We ran transition-state theory on optB88-vdW//r2SCAN+rVV10 on the reaction Ge-H* + Si3H8 → Ge-SiH(SiH3)2* + H2 on Si0.5Ge0.5(100)-(2×1), with one H on each dimer atom (1.22 nm² cell, gas at 10 Pa) (remark: r2SCAN+rVV10 missed its lab check on sticking probabilities; one random arrangement of the alloy) and found that its Arrhenius activation energy of the reaction from the adsorbed state (250 °C) is 1.68 eV, its log10 of the rate constant of the reaction from the adsorbed state in s⁻¹ (250 °C) is -3.6, its log10 of the reverse rate constant in s⁻¹ (250 °C) is -8.9 and its log10 of the reaction probability per collision (250 °C) is -15.8. We ran rev-vdW-DF2//r2SCAN+rVV10 on RuO4 adsorbed on aminated monoclinic HfO2(001), with 3.8 bridging NH2 and 3.8 bridging OH per nm² (1.06 nm² cell) (remark: not checked against measurements; includes a rearrangement of the surface; the slab has a lower form) and found that its molecular adsorption energy (negative if bound) is -0.67 eV. We ran RPBE//r2SCAN+rVV10 on the reaction Ta(NMe2)5 → Ta(NMe2)4* + NMe2* (Ta(NMe2)5 = pentakis(dimethylamido)tantalum) on bare cubic TaN(100), distorted (1.54 nm² cell) (remark: not checked against measurements; a structure isn't fully relaxed; its electronic state is in doubt; the ideal slab's distortion is peculiar to this cell) and found that its reaction energy (from the separated reactants to the adsorbed products) is -0.99 eV. When the reaction MoOCl4 → MoOCl3* + Cl* on 1 ML H(fcc)/Ru(0001) (lateral cell area: 1.01 nm²) is calculated with optB88-vdW//r2SCAN+rVV10 (remark: not checked against measurements), the reaction energy (from the separated reactants to the adsorbed products) is -0.23 eV. We ran transition-state theory on optB88-vdW//r2SCAN+rVV10 on the reaction MoO2Cl2 → MoO2Cl* + Cl* at a full inhibitor layer of (dimethylamino)trimethylsilane (bound by SiMe3(NMe2) → SiC3H9* + C2H6N*; 1.1 per nm²) on Mo(110), with half a layer of O in threefold hollows (2×1) (1.82 nm² cell, gas at 10 Pa) (remark: not checked against measurements; from a constrained structure, not a true saddle; the inhibitors move aside, over an unknown barrier; the product can fall back, so it assumes a further step that takes 1 s; with estimated vibrations) and found that its log10 of the net rate per site in s⁻¹, ignoring competing reactions (250 °C) is -0.4, its log10 of the net rate per site in s⁻¹, ignoring competing reactions (400 °C) is -0.5 and its log10 of the net rate per site in s⁻¹, ignoring competing reactions (550 °C) is -1.5. When the reaction [C6H6N]* + Ru(EtCp)2 → EtCp* + [C6H6N]Ru(EtCp) (Ru(EtCp)2 = bis(ethylcyclopentadienyl)ruthenium) at a full inhibitor layer of aniline (bound by aniline → C6H6N* + ½ H2; 4.3 per nm²), less one molecule per cell, on NiAl(110) (clean surface) (lateral cell area: 0.92 nm²) is calculated with r2SCAN+rVV10 (remark: not checked against measurements; a higher saddle may lie on the way; a lower path may exist; from a constrained structure, not a true saddle), the transition-state energy (relative to the separated reactants) is 3.32 eV. We ran transition-state theory on optB88-vdW//r2SCAN+rVV10 on RuO4 adsorbed on a full inhibitor layer of methanesulfonic acid (bound by MeSO3H → CH3SO3* + ½ H2; 5.6 per nm²), less one molecule per cell, on TiN(100) (clean surface) (1.78 nm² surface unit cell, gas-phase pressure of 10 Pa) (remark: not checked against measurements; with estimated vibrations) and found that its log10 of the equilibrium fractional coverage by the intact molecule, ignoring reactions (250 °C) is 0.0. When the reaction [C6H5N]H* + Zr(NMe2)4 → [C6H5N]Zr(NMe2)3* + HNMe2 (Zr(NMe2)4 = tetrakis(dimethylamido)zirconium) at a full inhibitor layer of aniline (bound by aniline → C6H6N* + ½ H2; 2.7 per nm²) on pristine W(110) (1.48 nm² surface unit cell, gas-phase pressure of 10 Pa) is calculated with transition-state theory on optB88-vdW//r2SCAN+rVV10 (remark: not checked against measurements; with estimated vibrations), the log10 of the net rate per site in s⁻¹, ignoring competing reactions (150 °C) is -4.2, the log10 of the net rate per site in s⁻¹, ignoring competing reactions (250 °C) is -4.8 and the log10 of the net rate per site in s⁻¹, ignoring competing reactions (350 °C) is -5.1. When the reaction HfCl4 → HfCl3* + Cl* at a full inhibitor layer of aniline (bound by aniline + OH* → C6H6N* + H2O; 3.3 per nm²) on OH-terminated hexagonal La₂O₃(0001) at a coverage of 10.0 OH nm⁻² (lateral cell area: 1.20 nm²) is calculated with optB88-vdW//r2SCAN+rVV10 (remark: not checked against measurements; a surface atom is drawn up, over an unknown barrier; other bonds change too; the slab has a lower form; the surface has many forms, and lower ones may exist), the reaction energy (from the separated reactants to the adsorbed products) is -1.21 eV. When the reaction Si(NCO)4 → SiC4N4O4(CH3)* (in which the surface's Si-C bond parts, with what it took from the surface in brackets) on methylated amorphous SiO₂ with 2.8 × 10¹⁴ Si-CH₃/cm² and 1.4 × 10¹⁴ OH/cm² (SiOCH model) (1.45 nm² surface unit cell, gas-phase pressure of 10 Pa) is calculated with transition-state theory on rev-vdW-DF2//r2SCAN+rVV10 (remark: this method missed its lab check on sticking probabilities; one patch of a glass that a learned potential made; the slab may have a lower form; with estimated vibrations), the log10 of the net rate per site in s⁻¹, ignoring competing reactions (150 °C) is -25.2, the log10 of the net rate per site in s⁻¹, ignoring competing reactions (250 °C) is -20.9, the log10 of the net rate per site in s⁻¹, ignoring competing reactions (350 °C) is -18.0 and the log10 of the net rate per site in s⁻¹, ignoring competing reactions (450 °C) is -15.9. When the reaction O-[C6H11]* + Hf(NMe2)4 → O-Hf(NMe2)3* + [C6H11]NMe2 (Hf(NMe2)4 = tetrakis(dimethylamido)hafnium) at a full inhibitor layer of 3-hexyne (bound by hexyne + H* → C6H11*; 2.7 per nm²) on a-WO₃ surface (4.1 OH nm⁻²) representing the native oxide of tungsten (lateral cell area: 1.46 nm²) is calculated with optB88-vdW//r2SCAN+rVV10 (remark: not checked against measurements; a surface atom is drawn up, over an unknown barrier; one patch of a glass that a learned potential made), the reaction energy (from the separated reactants to the adsorbed products) is -0.05 eV and the reaction energy (from the separated reactants to the separated products) is -0.60 eV. We ran transition-state theory on r2SCAN+rVV10 on the reaction Ru(dmpd)2 → Ru(dmpd)* + dmpd* (Ru(dmpd)2 = bis(2,4-dimethylpentadienyl)ruthenium) at a full inhibitor layer of aniline (bound by aniline → C6H6N* + ½ H2; 5.4 per nm²) on pristine Cu(111) (1.48 nm² surface unit cell, gas-phase pressure of 10 Pa) (remark: not checked against measurements; a surface atom is drawn up, over an unknown barrier; from a constrained structure, not a true saddle; with estimated vibrations) and found that its Arrhenius activation energy of the reaction from the adsorbed state (250 °C) is 3.41 eV, its log10 of the prefactor of the reaction from the adsorbed state in s⁻¹ (250 °C) is 14.4, its log10 of the rate constant of the reaction from the adsorbed state in s⁻¹ (250 °C) is -18.5 and its log10 of the reaction probability per collision (250 °C) is -33.6. When (cyclopentadienyl)tris(dimethylamido)hafnium adsorbed on pristine Ir(111) (lateral cell area: 1.02 nm²) is calculated with r2SCAN+rVV10 (remark: crowded by its periodic images; the adsorbed molecule has a nearly broken bond), the shortest distance from the molecule's Hf to the surface's Ir is 2.62 Å, the shortest distance from the molecule's C to the surface's Ir is 2.12 Å, the shortest distance from the molecule's N to the surface's Ir is 2.21 Å, the elongation of the molecule's most stretched Hf-C bond on adsorption is 117 % and the net Bader charge of the adsorbed molecule is 0.42 e. We ran rev-vdW-DF2//r2SCAN+rVV10 on the reaction O-H* + MoCl5 → O-MoCl4* + HCl at a full inhibitor layer of acetic acid (bound by AcOH + OH* → C2H3O2* + H2O; 4.1 per nm²), less one molecule per cell, on amorphous MoO₃ surface bearing 4.1 OH groups per square nanometer, a model of the native oxide on Mo metal (lateral cell area: 1.46 nm²) (remark: not checked against measurements; a structure isn't fully relaxed; from a constrained structure, not a true saddle; one patch of a glass that a learned potential made; the products lie above the transition state; the reference layer relaxed to a lower form) and found that its transition-state energy (relative to the separated reactants) is -0.44 eV and its shift of the transition-state energy by the inhibitor (inhibited less uninhibited surface, each at its best site) is -0.23 eV. When the initial uptake of dicobalt hexacarbonyl tert-butylacetylene with no inhibitor on bare Ru(0001) vs. a-SiO₂ (4.1 OH/nm²) (precursor supplied at 10 Pa) is calculated with transition-state theory on rev-vdW-DF2//r2SCAN+rVV10 (no better than guessing on published processes) (remark: this method missed its lab check on sticking probabilities; first steps on ideal surfaces, not a film's selectivity; one patch of a glass that a learned potential made; the slab has a lower form; this approach missed its lab check on selectivity; uptake on Ru(0001) may be too high; uptake on SiO2 is rough), the log10 of the uptake rate on Ru(0001) over that on SiO2 (150 °C) is 13.5, the log10 of the uptake rate on Ru(0001) over that on SiO2 (250 °C) is 11.7 and the log10 of the uptake rate on Ru(0001) over that on SiO2 (350 °C) is 10.5. When the reaction C6H11* + H2O → C6H12O + H* at a full inhibitor layer of 3-hexyne (bound by hexyne + H* → C6H11*; 2.8 per nm²) on wurtzite-structure (B4) CoO(0001) with 5.7 bridging OH per nm², standing in for the native oxide of cobalt (lateral cell area: 1.40 nm²) is calculated with rev-vdW-DF2//r2SCAN+rVV10 (remark: r2SCAN+rVV10 missed its lab check on layers' densities and losses; this method nearly closes the oxide's gap), the reaction energy (from the separated reactants to the adsorbed products) is -0.13 eV, the reaction energy (from the separated reactants to the separated products) is 0.89 eV and the desorption energy of the gaseous product is 1.02 eV. We ran transition-state theory on r2SCAN+rVV10 on the reaction Ru(PhEt)(Et-chd) → Ru(PhEt)* + Et-chd (Ru(PhEt)(Et-chd) = (1-ethyl-1,4-cyclohexadiene)(ethylbenzene)ruthenium) on fully H-covered 4H-SiC(0001) with one adatom on each top Si site (0.98 nm² surface unit cell, gas-phase pressure of 10 Pa) (remark: this method missed its lab check on sticking probabilities; a lower path may exist; a structure isn't fully relaxed; crowded by its periodic images; on the hexagonally stacked one of this polytype's two terraces; the saddle may be that of another motion) and found that its log10 of the net rate per site in s⁻¹, ignoring competing reactions (150 °C) is -13.5, its log10 of the net rate per site in s⁻¹, ignoring competing reactions (250 °C) is -10.9, its log10 of the net rate per site in s⁻¹, ignoring competing reactions (350 °C) is -9.2 and its log10 of the net rate per site in s⁻¹, ignoring competing reactions (450 °C) is -7.9. When the reaction Ru(tmm)(CO)3 → Ru(tmm)(CO)2* + CO (Ru(tmm)(CO)3 = tricarbonyl(trimethylenemethane)ruthenium) at a full inhibitor layer of butylphosphonic acid (bound by BuPO3H2 + OH* → PC4H10O3* + H2O; 3.8 per nm²) on disordered RuO2 layer on Ru(0001), with 3.8 OH per nm² (a model of ruthenium's native oxide) (1.57 nm² cell, gas at 10 Pa) is calculated with transition-state theory on r2SCAN+rVV10 (remark: not checked against measurements; from a constrained structure, not a true saddle; one patch of a glass that a learned potential made; with estimated vibrations), the log10 of the prefactor of the reaction from the adsorbed state in s⁻¹ (250 °C) is 12.8 and the log10 of the rate constant of the reaction from the adsorbed state in s⁻¹ (250 °C) is -25.3. When the reaction O-H* + Ru(EtCp)(dmpd) → O-Ru(dmpd)* + EtCpH (Ru(EtCp)(dmpd) = (2,4-dimethylpentadienyl)(ethylcyclopentadienyl)ruthenium) on Cu₂O(100) with a bridging OH density of 5.6 nm⁻², as a model of the native oxide on Cu (1.43 nm² surface unit cell, gas-phase pressure of 10 Pa) is calculated with transition-state theory on optB88-vdW//r2SCAN+rVV10 (remark: r2SCAN+rVV10 missed its lab check on sticking probabilities; a higher saddle may lie on the way; crowded by its periodic images), the log10 of the rate constant of the reaction from the adsorbed state in s⁻¹ (250 °C) is -4.3. We ran transition-state theory on rev-vdW-DF2//r2SCAN+rVV10 on the reaction Cl* + Hf(NMe2)4 → NMe2* + HfCl(NMe2)3 (Hf(NMe2)4 = tetrakis(dimethylamido)hafnium) on β-Si3N4(0001) with 6.0 Cl and 6.0 NH per nm² (1.50 nm² cell, gas at 10 Pa) (remark: this method missed its lab check on sticking probabilities) and found that its Arrhenius activation energy of the reaction from the adsorbed state (250 °C) is 2.08 eV, its log10 of the rate constant of the reaction from the adsorbed state in s⁻¹ (250 °C) is -11.3, its log10 of the reverse rate constant in s⁻¹ (250 °C) is -17.5 and its log10 of the reaction probability per collision (250 °C) is -26.5. When the reaction Mo(CO)3(cht·H)* + H2 → Mo(CO)2(cht·H)(H2)* + CO on amorphous TiO₂ surface with 4.1 OH per nm², after Mo(cht)(CO)₃ adsorption via H transfer from O-H* to cht, giving O-Mo(CO)₃(cht·H)* (1.46 nm² surface unit cell, gas-phase pressure of 10 Pa) is calculated with transition-state theory on r2SCAN+rVV10 (remark: not checked against measurements; a lower path may exist; one patch of a glass that a learned potential made; the ligand could probably leave far faster unaided), the log10 of the net rate per site in s⁻¹, ignoring competing reactions (150 °C) is -6.4, the log10 of the net rate per site in s⁻¹, ignoring competing reactions (250 °C) is -4.1, the log10 of the net rate per site in s⁻¹, ignoring competing reactions (350 °C) is -2.7 and the log10 of the net rate per site in s⁻¹, ignoring competing reactions (450 °C) is -1.7. When the reaction O-H* + MoCl5 → O-MoCl4* + HCl at a full inhibitor layer of (dimethylamino)trimethylsilane (bound by SiMe3(NMe2) + H* → SiC3H9* + C2H7N; 3.4 per nm²), less one molecule per cell, on OH- and H-passivated Si(100)-(2×1) with one of each on every dimer and the OH groups lined up on a single side of the row (1.18 nm² surface unit cell, gas-phase pressure of 10 Pa) is calculated with transition-state theory on HSE06-D3(BJ)//r2SCAN+rVV10 (remark: not checked against measurements; an electron may have moved between the precursor and the surface; its electronic state is in doubt; with estimated vibrations), the log10 of the net rate per site in s⁻¹, ignoring competing reactions (250 °C) is -4.3, the log10 of the net rate per site in s⁻¹, ignoring competing reactions (400 °C) is -3.7 and the log10 of the net rate per site in s⁻¹, ignoring competing reactions (550 °C) is -3.3. When tricarbonyl(cycloheptatriene)molybdenum adsorbed on pristine Co(0001) (lateral cell area: 0.84 nm²) is calculated with r2SCAN+rVV10, the change in the cell's dipole moment on adsorption (positive if its positive end points outward) is 0.71 e Å, the change in work function on adsorption is -1.53 eV, the zero-point correction to the adsorption energy is -0.07 eV and the harmonic entropy of adsorption (250 °C, 1 bar) is -244 J/(mol K). We ran rev-vdW-DF2//r2SCAN+rVV10 on the reaction Ge-H* + SiCl4 → Ge-Cl* + SiHCl3 on dimerized Ge(100)-(2×1) surface saturated with one H atom per dimer atom (lateral cell area: 1.28 nm²) (remark: not checked against measurements) and found that its reaction energy (from the separated reactants to the adsorbed products) is -0.25 eV, its reaction energy (from the separated reactants to the separated products) is -0.01 eV and its desorption energy of the gaseous product is 0.24 eV.